Simulation summary

Within transition-state theory on HSE06-D3(BJ)//r2SCAN+rVV10, HfI4 adsorbed on a full inhibitor layer of acetic acid (bound by AcOH + OH* → C2H3O2* + H2O; 3.4 per nm²), less one molecule per cell, on amorphous SiO2 film surface with an areal OH density of 4.1/nm² (1.45 nm² supercell) (remark: not checked against measurements; one patch of a glass that a learned potential made; the slab has a lower form; with estimated vibrations) is found to have an E_a(molecular desorption, 250 °C) in the Arrhenius rate law of 1.63 eV, a 150 °C rate constant for desorption as the intact molecule, as log10(k/s⁻¹) of -1.2, a 250 °C rate constant for desorption as the intact molecule, as log10(k/s⁻¹) of 2.6 and a 350 °C rate constant for desorption as the intact molecule, as log10(k/s⁻¹) of 5.1.
(cyclopentadienyl)tris(dimethylamido)hafnium adsorbed on a full inhibitor layer of acetylacetone (enol) (bound by Hacac + NH2* → C5H7O2* + NH3; 3.4 per nm²), less one molecule per cell, on a-Si3N4 surface bearing 4.3 NH2 groups and 4.3 NH groups per nm² (1.16 nm² supercell) was studied in transition-state theory on r2SCAN+rVV10 (remark: not checked against measurements; one patch of a glass that a learned potential made; the slab has a lower form; with estimated vibrations), where its E_a(molecular desorption, 250 °C) in the Arrhenius rate law equals 0.80 eV, its log₁₀ of the Arrhenius prefactor for desorption of the intact molecule, in s⁻¹, at 250 °C equals 19.1, its 150 °C rate constant for desorption as the intact molecule, as log10(k/s⁻¹) equals 9.6, its 250 °C rate constant for desorption as the intact molecule, as log10(k/s⁻¹) equals 11.4 and its 350 °C rate constant for desorption as the intact molecule, as log10(k/s⁻¹) equals 12.7.